Ti3MnRu2 (P4/mmm); DFT (r2SCAN); ε1 at 633 nm: 7.7; absorptive part ε2 of the complex permittivity for 633 nm light: 31
Ca4Zn3Si (Pmm2); DFT (r2SCAN); ε1 at 633 nm: -7.6; absorptive part ε2 of the complex permittivity for 633 nm light: 8.7